HSE06 run on wurtzite aluminum nitride, Li–Si defect pair (LiAl–SiAl), charge 0, spin 1/2, about C1 symmetry, nucleus: Li with 4 N at 1.93 to 2.36 Å, part of the defect, 2.36 Å from the atom with the most spin finished: smallest-magnitude principal component of the ⁷Li HFC tensor = -2.00 MHz, ⁷Li A-tensor eigenvalue with the second-largest absolute value = -9.80 MHz, ⁷Li A-tensor eigenvalue with the largest absolute value = -10.1 MHz